Calculated properties

crystal & symmetry & system & theory & electronic density of states near the Fermi level (within about 0.4 eV) [states/eV per atom] \\
\hline
enargite-type Cu3SbS4 & - & substitutional gold impurity at the antimony site, 1 in 4 & optB88-vdW & 0.425 \\
Ba2Mg4GaSn3 & C222, no. 21 & - & r2SCAN meta-GGA & 0.336 \\
NbB3 & C2/c, no. 15 & substitutional tungsten impurity at the niobium site, 25% W & HSE06 hybrid DFT & 0.212 \\
PtAu & P4/mmm & - & WC & 0.986 \\